First-principles data

PBEsol gives Ru diffusion in bulk fcc Ir (remark: the same calculation in r2SCAN missed its lab check; not relaxed in its magnetic state) an activation energy including any defect formation of 4.90 eV.
RPBE gives diffusion of Li through the fcc Rh lattice (remark: the same calculation in r2SCAN missed its lab check) an activation energy including any defect formation of 3.23 eV.
RPBE predicts that Hf diffusion along the Σ7 (21-30)[0001] symmetric tilt grain boundary in hcp Ru (remark: the same calculation in r2SCAN missed its lab check; may depend on the cell's width) has an activation energy including any defect formation (along [0001]) of 3.61 eV, an activation energy in the easiest direction minus the bulk's of -0.90 eV and an activation energy in the easiest direction minus the bulk's, plus the segregation energy of -2.76 eV.